r²SCAN run on Pb2TeO6 in P312 finished: formation enthalpy = -1.13 eV per atom
r²SCAN run on Pa3CsO2N4 in P21/m, element: N finished: average screening contribution to the N 1s shift = 0.34 eV
r2SCAN+rVV10 run on CaPtO3 in Cmcm finished: bulk modulus K = 176 GPa
r²SCAN run on dicobalt nitride (Co2N) in Pbcn finished: net magnetization = 0.00 μB/atom
r²SCAN run on InHf in Cmcm, (111) surface plane, slab: large finished: F adsorption energy (r2SCAN) = -2.48 eV
DD-RSH-CAM with spin-orbit coupling run on NbXeF7 in P21/c finished: calculated bandgap = 7.85 eV
r²SCAN run on Sn2Zr7C6 in P-3m1 finished: net magnetization = 0.00 μB/atom
HSE06 run on La5LuSi12N22 in P4nc finished: formation enthalpy = -1.41 eV per atom